We ran DFT (LDA) on a tellurium-on-sulfur substitution in ordered Cd0.5Hg0.5S0.25Se0.75 (No. 6) (1/4 substitution) and found that its ΔE_sub is 0.5 eV.
We ran r2SCAN+rVV10 on Bi substituting for Si in Cu2MnSiSe4 (Pmn21) (1 in 4) and found that its ΔE_sub is 1.5 eV.
When an antimony-on-selenium substitution (site 3 of 3) in ZrSn2Se6 (No. 164) (1/24 substitution) is calculated with rev-vdW-DF2 (remark: doubtful: it includes the strain energy of another functional's geometry), the ΔE_sub is 1.4 eV.
When a gallium-on-molybdenum substitution in 2H-MoS2 (No. 194) (1/8 substitution) is calculated with r2SCAN+rVV10, the ΔE_sub is 4.9 eV.
When a platinum-on-rhodium substitution (next to 10 Ir and 2 Rh) in Ir5Rh3 (No. 65) (1/12 substitution) is calculated with DFT (r2SCAN), the ΔE_sub is 0.3 eV.
We ran DFT (r2SCAN) on a germanium-on-boron substitution in BaScB2O6 (No. 148) (1/8 substitution) and found that its ΔE_sub is 1.9 eV.
We ran hybrid DFT (HSE06) on a lead-on-aluminum substitution in Rh3Ga2Al2 (No. 166) (1/8 substitution) and found that its ΔE_sub is 2.6 eV.
We ran r2SCAN+SOC on Pd substituting for Au in Ba2AuSn3 (Fmmm) (1 in 4) (remark: doubtful: it includes the strain energy of another functional's geometry) and found that its ΔE_sub is 0.0 eV.
We ran DFT (PBEsol) on a magnesium-on-gallium substitution in D03 Fe3Ga (1/8 substitution) and found that its ΔE_sub is 1.6 eV.
When a zirconium-on-scandium substitution (site 3 of 3) in Sc3In2GaN6 (No. 6) (1/12 substitution) is calculated with BEEF-vdW (remark: doubtful: it includes the strain energy of another functional's geometry), the ΔE_sub is 0.6 eV.
We ran DFT (r2SCAN) on a gallium-on-indium substitution in YSc2InN4 (No. 47) (1/4 substitution) and found that its ΔE_sub is -0.2 eV.
We ran DFT (PBEsol) on an aluminum-on-magnesium substitution in MgPt2 (No. 141) (1/8 substitution) and found that its ΔE_sub is -0.6 eV.
When a tin-on-indium substitution in Ag2InSe2S (No. 9) (1/6 substitution) is calculated with DFT (r2SCAN), the ΔE_sub is 0.1 eV.
We ran r2SCAN+rVV10 on an iodine-on-selenium substitution (7-fold site) in Rb2SrSn2Se4 (No. 12) (1/12 substitution) (remark: doubtful: it includes the strain energy of another functional's geometry) and found that its ΔE_sub is 0.6 eV.
We ran DFT (r2SCAN) on a rhodium-on-cobalt substitution (8-fold site) in Co3Cu2Al8 (No. 65) (1/6 substitution) and found that its ΔE_sub is -1.4 eV.
We ran hybrid DFT (HSE06) on a tellurium-on-chlorine substitution (site 1 of 2) in Cs4AuHCl2 (No. 10) (1/8 substitution) and found that its ΔE_sub is 3.1 eV.
When a selenium-on-zinc substitution in wurtzite ZnO (No. 186) (1/18 substitution) is calculated with hybrid DFT (HSE06), the ΔE_sub is 5.1 eV.
When a nitrogen-on-oxygen substitution in Ru4Cu3O12 (No. 204) (1/24 substitution) is calculated with DFT (r2SCAN), the ΔE_sub is 2.2 eV.
When Cd substituting for Mg in MgYCu (C2/m) (1 in 12) is calculated with DFT (PBEsol), the ΔE_sub is -0.4 eV.
When a gallium-on-silicon substitution (4-fold site) in Sr2MgAu4Si3 (No. 115) (1/12 substitution) is calculated with r2SCAN+rVV10, the ΔE_sub is -0.2 eV.
When a nickel-on-silver substitution (site 2 of 2) in Ag3PSe4 (No. 31) (1/12 substitution) is calculated with hybrid DFT (HSE06) (remark: doubtful: it includes the strain energy of another functional's geometry), the ΔE_sub is -0.2 eV.
We ran DFT (r2SCAN) on a nickel-on-copper substitution (site 1 of 2) in luzonite (Cu3AsS4) (1/15 substitution) and found that its ΔE_sub is 0.3 eV.
When a tin-on-indium substitution (next to 2 P and 2 Sb) in ordered InP0.4As0.2Sb0.4 (No. 119) (1/25 substitution) is calculated with PET-OMAD-S (machine-learned potential), the ΔE_sub is 0.3 eV.
When a palladium-on-platinum substitution in Pt2NiCu9 (No. 164) (1/6 substitution) is calculated with MACE-MPA-0 (machine-learned potential), the ΔE_sub is 0.1 eV.
We ran hybrid DFT (HSE06) on a cadmium-on-gold substitution in CaAu2In (No. 225) (1/16 substitution) and found that its ΔE_sub is 0.6 eV.
When Ge substituting for Pb (3-fold site) in Pb3O4 (P42/mbc) (1 in 12) is calculated with SevenNet-l3i5 (machine-learned potential), the ΔE_sub is -0.2 eV.
When a selenium-on-zinc substitution in ZnV2O4 (No. 141) (1/4 substitution) is calculated with DFT (r2SCAN) (remark: not the ground state), the ΔE_sub is 4.9 eV.
We ran DFT (PBEsol) on a tin-on-titanium substitution in Ti2Ag (No. 139) (1/18 substitution) and found that its ΔE_sub is -0.5 eV.
When a gallium-on-aluminum substitution (next to 6 Al, 4 Ni and 4 Ru) in RuRhNiAl3 (No. 99) (1/12 substitution) is calculated with DFT (PBEsol), the ΔE_sub is 0.6 eV.
When F substituting for O (next to 1 Hf and 2 Ti) in HfTi2GeO8 (Immm) (1 in 32) is calculated with r2SCAN+D3(BJ)-ATM, the ΔE_sub is -0.4 eV.
We ran DFT (r2SCAN) on Pt substituting for Pd in Pd2Cu13 (P-1) (1 in 4) and found that its ΔE_sub is -0.2 eV.
We ran DFT (r2SCAN) on an antimony-on-tellurium substitution in Cu3NbSe3Te (No. 160) (1/4 substitution) and found that its ΔE_sub is 1.6 eV.